First-principles data

| crystal | symmetry | system | theory | remark | result | experimental value |
|---|---|---|---|---|---|---|
| MnPdP | P4/nmm | (100) surface, 9.1 Å film | PBEsol | - | net magnetic moment 0.72 μB per atom | - |
| 3R-AgInO$_{2}$ | - | Rh dopant on an Ag site, 1 out of 7 | HSE06 | - | theoretical widest gap near the Fermi level 0.727 eV; theoretical gap between filled and empty levels 0.727 eV; net spin moment of the cell 2 μB | undoped AgInO2 (α, delafossite, R-3m): band gap 1.9 eV |
| chalcopyrite-type CuPN$_{2}$ | - | Rh dopant on a P site, Rh doping level: 10% | DSH | - | theoretical gap between filled and empty levels 1.919 eV | - |
| Sn$_{2}$Ge$_{5}$C | P1 | - | PBEsol | - | volume 22.1 Å³ per atom | - |
| Zn$_{5}$CdS$_{5}$Se | P2 | - | PET-OMAD-S (machine-learned potential) | - | formation energy -0.76 eV per atom | - |
| RbK3Cl8 | No. 1 | - | HSEsol | doubtful: it includes the strain energy of another functional's geometry | energy of mixing from KCl2 and RbCl2 in the C2/m structure 2.926 meV/atom | - |
| Pt4Pd5Zn | Pmmm | (110) surface, 6.7 Å film | r2SCAN | - | surface energy 1.60 J/m² | - |
| Mg$_{2}$Pt$_{3}$Al | Cmmm | (010) facet, thickness t = 12.3 Å | HSE06 | - | work function 4.53 eV | - |
| W5Ag2 | C2/m | (110) surface, 4.4 Å film | HISS | - | density of states within about 0.2 eV of the Fermi level 0.685 states/eV per atom | - |
| RbKAg$_{2}$Cl$_{6}$ | P$\bar{1}$ | - | PBEsol | - | elastic Debye temperature 145.7 K | - |
| galena (PbS) | Fm-3m | - | HSE06 | - | lattice constant a 5.969 Å | a = 5.936 Å (halite, 298 K) |
| Ni$_{4}$AuGa$_{3}$ | P4/mmm | neutral vacant Au site, 32-atom host supercell, chemical potentials taken from the elemental phases | PET-OMat-S (machine-learned potential) | - | formation energy 1.19 eV | - |
| La$_{2}$Cu$_{2}$Ga | C2/m | neutral Ga-on-Cu antisite defect, supercell of 35 atoms | EV93 | - | density of states within about 0.4 eV of the Fermi level 0.863 states/eV per atom | - |
| La$_{2}$Ir$_{3}$NiP$_{4}$ | P$\bar{4}$m2 | neutral vacant P site (site 1 of 3), supercell of 40 atoms | r2SCAN | - | mean outward shift of the defect site's first shell of neighbours 0.028 Å; largest shift of a host atom 0.193 Å | - |
| Mo$_{2}$V$_{2}$S$_{5}$Se$_{3}$ | Pm | Sb dopant on a vanadium site (next to 1 S and 5 Se), 1 out of 4 | PBEsol+DMFT | - | largest lasting moment of a d shell in the paramagnet 0.627 μB; largest instantaneous moment of a d shell 1.904 μB | - |
| Ti$_{4}$MnRh$_{3}$ | P4/mmm | (110) facet, thickness t = 6.3 Å | r2SCAN | - | density of states within about 0.2 eV of the Fermi level 0.876 states/eV per atom | - |
| AlB2-type ScB$_{2}$ | - | vanadium dopant on a Sc site, 1 out of 8 | PET-OMat-S (machine-learned potential) | - | substitution energy 0.07 eV | - |
| NbW$_{3}$Se$_{5}$Te$_{3}$ | P3m1 | N dopant on a Se site (site 3 of 5), 1 out of 15 | r²SCAN+rVV10 | - | density of states within about 0.4 eV of the Fermi level 0.319 states/eV per atom | - |
| ScMnGe | P4/nmm | - | LDA | doubtful: it includes the strain energy of another functional's geometry | formation energy -0.59 eV per atom | - |
| HfTiSi | Pnma | (010) surface, 9.1 Å film | MACE-MPA-0 (machine-learned potential) | - | surface energy 2.14 J/m² | - |
| SnGe$_{7}$Si$_{4}$ | Pm | neutral Si-on-Ge antisite defect (site 1 of 7), 24-atom host supercell, chemical potentials taken from the elemental phases | HSE06 | doubtful: it includes the strain energy of another functional's geometry | formation energy 0.08 eV | - |
| FeNi$_{2}$ | I4$_{1}$/amd | (001) facet, thickness t = 10.5 Å | r2SCAN | - | net magnetic moment 1.46 μB per atom | - |
| TaMnFeSn | F-43m | (110) surface, 6.4 Å film | r²SCAN+rVV10 | - | surface energy 1.71 J/m² | - |
| InLaSe$_{3}$ | P2$_{1}$/m | - | PBEsol | - | hole mass (harmonic mean over directions) 0.579 m_e | - |
| BaAu$_{3}$Si | I4mm | (100) facet, thickness t = 4.7 Å | HSE06 | - | theoretical band gap 0.00 eV | - |
| Ti$_{3}$Ta | Imm2 | (100) facet, thickness t = 7.0 Å | SOGGA | - | work function 3.35 eV | - |
| Mn$_{2}$FeCo | R3m | (11$\bar{2}$0) facet, thickness t = 6.1 Å | PBEsol | doubtful: the cells may be in different spin or electronic states, so their differences needn't come from the stated change | density of states within about 0.2 eV of the Fermi level 1.265 states/eV per atom; spin polarisation near the Fermi level -4.46 % | - |
| Hf$_{2}$Ni$_{4}$ZnAl | P$\bar{3}$m1 | (11$\bar{2}$0) facet, thickness t = 10.1 Å | r2SCAN | - | surface energy 2.15 J/m² | - |
| In$_{5}$Ga$_{2}$As$_{7}$ | Cm | Sn dopant on a Ga site (site 1 of 2), 1 out of 6 | MACE-MPA-0 (machine-learned potential) | - | substitution energy 0.78 eV | - |
| YAsO | Imm2 | (100) facet, thickness t = 5.9 Å | PBEsol | doubtful: the cell's symmetry or starting geometry may have kept it from a lower structure | surface energy 1.08 J/m² | - |
| ZnO | P3m1 | Al dopant on a Zn site (site 6 of 6), 1 out of 18 | HSE06 | doubtful: it includes the strain energy of another functional's geometry | substitution energy -2.46 eV | - |
| Ti3TaC2 | R-3m | Ge substituting for C (next to 6 Ti), 1 in 8 | HSE06 | - | density of states within about 0.4 eV of the Fermi level 0.534 states/eV per atom | - |